compound  space group  functional  result
SrLaIr4 intermetallic  F-43m  r2SCAN meta-GGA  electric field gradient V_zz at Ir -22.7 ×10²¹ V/m²; (V_xx − V_yy)/V_zz at the Ir site 0.00; magnitude of C_Q(Ir) 447 MHz; highest pure quadrupole resonance frequency of iridium 224 MHz
silver gold telluride (Ag8AuTe6)  R-3  r2SCAN+rVV10  electric field gradient V_zz at Au 3.17 ×10²¹ V/m²; (V_xx − V_yy)/V_zz at the Au site 0.00; magnitude of C_Q(Au) 41.9 MHz; highest pure quadrupole resonance frequency of gold 21.0 MHz
CoIr2 intermetallic  I4/mmm  r2SCAN meta-GGA  electric field gradient V_zz at Ir 5.04 ×10²¹ V/m²; (V_xx − V_yy)/V_zz at the Ir site 0.00
Au4Zn intermetallic  I4/m  r2SCAN meta-GGA  electric field gradient V_zz at Au -4.80 ×10²¹ V/m²; (V_xx − V_yy)/V_zz at the Au site 0.61; magnitude of C_Q(Au) 63.5 MHz; highest pure quadrupole resonance frequency of gold 33.7 MHz